First-principles data

Calculations on the second transition state in the aqueous cleavage of the Si-N bond of Si(OPO(OH)2)(OH)2-NHSiH3 (a cluster model of nitride in phosphoric acid) by HF2⁻ with NH4⁺ (3 further explicit waters, etchant at 1 mol/L, its parts already together, associative path; at this point: Si-N breaks) with ωB97M-V/SMD//B3LYP-D4 yield a bond order (Wiberg) of the Si–N linkage to the departing fragment of 0.18, an IAO charge on the central Si atom of 1.95 e and a partial charge on the leaving nitrogen from intrinsic atomic orbital analysis of -0.99 e. With r2SCAN+rVV10, we obtain for the band of the Si-H stretch of SiH bonded to three Mo (one mode per cell) at the reacting site after the step SiH3(NiPr2) → SiH3* + NiPr2* on bare Mo(110) surface (slab model with a cell area of 1.1 nm²) (remark: not checked against measurements; the product may have lower forms) an integrated IR absorption intensity per cell, polarised along the surface normal of 31 km/mol. Calculations on splitting of CHCHCHCHCCHCH* into co-products CHCHCCHCH* and C2H2* on the (100) face of rhodium with RPBE//rev-vdW-DF2 (remark: not checked against measurements) yield a ΔE_r (each adsorbed species calculated separately) of -0.38 eV. Calculations on the homogeneous gas reaction OsO4 + SiH2Cl2 → OsO3(SiH2ClO)Cl (addition route) with PBE0-D3(BJ)//ωB97X-D3(BJ) (remark: not checked against measurements) yield an enthalpic barrier at 298 K from infinitely separated reactants along the singlet reaction path of 101.6 kJ/mol. With DFT-r2SCAN, we obtain for a Ga atom (bonded to 4 O; 3.67 Å from the defect) at an O vacancy holding one H (charge +1; as H on metal; the missing O was bonded to 2 Ga and 2 Zn; nearest metals Zn at 1.7 Å, Ga at 1.9 Å, Ga at 2.3 Å, Zn at 2.4 Å and Ga at 3.4 Å) in amorphous phase of In-Ga-Zn-O with 1:3:2 cation stoichiometry (remark: not checked against measurements; a learned potential made the glass; without the cell's charged background, about 0.2 eV higher per unit of positive charge; with the core hole its sign may differ) an initial-state Ga 1s core-level shift (CLS) from the mean Ga binding energy in the defect-free film of 0.04 eV and a change in the atom's initial-state Ga 1s binding energy on introducing the defect of 0.13 eV. With rev-vdW-DF2, we obtain for the band of the bend of OH bonded to two Hf (the lower in wavenumber of 2 such; one mode per cell) at the reacting site after the step Hf-O-H* + Hf(NMe2)4 → Hf-O-Hf(NMe2)3* + HNMe2 (earlier: HfCl4 binds at O-H and loses Cl as HCl, then H2O replaces the grafted group's Cl with OH, releasing HCl (three times)) on hydroxylated (101) face of α-cristobalite SiO2 with 4.9 OH nm⁻² present as single silanols (slab model with a cell area of 1.6 nm²) (remark: such values missed their lab check in r2SCAN+rVV10; the product may have lower forms) a ν̃_harm of 451 1/cm. With DFT-r2SCAN, we obtain for Li_{i} diffusion in ZrC (No. 225) a Bader atomic charge of lithium in the transition-state configuration of 0.78 e, a Li magnetic moment at the saddle point of 0 Bohr magnetons, a defect relaxation volume in the saddle-point configuration of 10.5 Å³, a shortest Li–C separation in the transition-state geometry of 1.82 Å and a shortest Li–Zr separation in the transition-state geometry of 2.04 Å. With DFT-r2SCAN, we obtain for a substitutional beryllium impurity at the gallium site neighboring a substitutional tin impurity at the gallium site (Be_{Ga}–Sn_{Ga}) in zincblende GaAs (defect charge of 0) (remark: such values missed their lab check; one k-point can split like atoms by about 0.3 eV) an initial-state As 3d core-level shift ΔE_B with respect to the perfect crystal for the atom at 1.4 Å from the defect centre of 0.07 eV, an average change in arsenic 3d binding energy from its perfect-crystal value for 2 atoms 3.0 Å from the defect center (initial-state approximation) of -0.27 eV, an average change in arsenic 3d binding energy from its perfect-crystal value for 2 atoms 3.3 Å from the defect center (initial-state approximation) of 0.27 eV, an initial-state As 3d core-level shift ΔE_B with respect to the perfect crystal for the atom at 4.1 Å from the defect centre of -0.30 eV and an initial-state As 3d core-level shift ΔE_B with respect to the perfect crystal for the atom at 4.4 Å from the defect centre of 0.32 eV.